DFT results

Nb$_{3}$Ta–amorphous ZrO$_{2}$ interface by r2SCAN meta-GGA (remark: a learned potential made the glass) -> work function of the parted electrode 3.91 eV, unrelaxed work of separation 3.39 J/m²
Nb3Au on amorphous HfO2 by r2SCAN meta-GGA (remark: a learned potential made the glass) -> work function of the parted electrode 3.96 eV, unrelaxed work of separation 2.22 J/m²
Nb$_{3}$Au–amorphous ZrO$_{2}$ interface by r2SCAN meta-GGA (remark: a learned potential made the glass) -> work function of the parted electrode 4.00 eV, unrelaxed work of separation 2.60 J/m²
FeSi$_{3}$–amorphous ZrO$_{2}$ interface by r2SCAN meta-GGA (remark: a learned potential made the glass) -> work function of the parted electrode 4.76 eV, unrelaxed work of separation 1.49 J/m²
CuTc–amorphous ZrO$_{2}$ interface by r2SCAN meta-GGA (remark: a learned potential made the glass) -> work function of the parted electrode 4.18 eV, unrelaxed work of separation 1.60 J/m²
Rh–amorphous ZrO$_{2}$ interface by r2SCAN meta-GGA (remark: a learned potential made the glass) -> work function of the parted electrode 4.78 eV, unrelaxed work of separation 1.79 J/m²
CaGa–amorphous ZrO$_{2}$ interface by r2SCAN meta-GGA (remark: a learned potential made the glass) -> work function of the parted electrode 2.88 eV, unrelaxed work of separation 3.05 J/m²
Cu$_{3}$Au–amorphous HfO$_{2}$ interface by r2SCAN meta-GGA (remark: a learned potential made the glass) -> work function of the parted electrode 4.45 eV, unrelaxed work of separation 1.02 J/m²